Simulation summary

- (101) surface of α-cristobalite SiO<sub>2</sub> with 4.9 Q³ silanols/nm², band of the Hf-O stretch of OH bonded to Hf (one mode per cell) at the reacting site before the step Hf-O-H* + Hf(NMe2)4 → Hf-O-Hf(NMe2)3* + HNMe2 (earlier: HfCl4 binds at O-H and loses Cl as HCl, then H2O replaces the grafted group's Cl with OH, releasing HCl (three times)), lateral cell size 1.6 nm²: DFT-PBEsol (remark: not checked against measurements; less sure, as it couples to atoms that were held; rough, from few k-points) I<sub>IR</sub> per cell (in-plane, x + y) 180 km/mol